First-principles data

Calculations on an Al_Li⁰ center in Li-Pt-Al compound LiPtAl2 [No. 225] (32-atom cell, from the pure elements) with PBEsol (remark: doubtful) yield a defect formation energy of 1.86 eV.
Calculations on a neutral Ru vacancy (next to 8 Al and 2 Co) in Ru2CoCuAl8 [P4/mmm] (24-atom cell, from the pure elements) with SevenNet-0 (machine-learned potential) yield a defect formation energy of 1.85 eV.
Calculations on a Ta_Sc⁰ center in wolframite-type scandium tantalate [No. 13] (24-atom cell, from the pure elements) with RPBE (remark: doubtful: it includes the strain energy of another functional's geometry) yield a defect formation energy of 4.67 eV.
With LDA, we obtain for a Se_i⁰ center in CZGSe [No. 82] (32-atom cell, from the pure elements) a defect formation energy of 2.35 eV.
With SCAN, we obtain for a Va_C⁰ center in Zr3CN [No. 161] (30-atom cell, from the pure elements) (remark: doubtful: it includes the strain energy of another functional's geometry) a defect formation energy of 1.75 eV.
Calculations on a Va_Zn⁰ center in zinc metastannate [No. 155] (40-atom cell, from the pure elements) with r2SCAN yield a defect formation energy of 6.37 eV.
With vdW-DF2, we obtain for a Va_Ge⁰ center (site 1 of 3) in ordered Si0.25Ge0.75SSe [No. 1] (36-atom cell, from the pure elements) (remark: doubtful: it includes the strain energy of another functional's geometry) a defect formation energy of 1.74 eV.
With MACE-MPA-0 (machine-learned potential), we obtain for an Al_As⁰ center (site 1 of 3) in Al3PAs2 [No. 21] (24-atom cell, from the pure elements) a defect formation energy of 2.61 eV.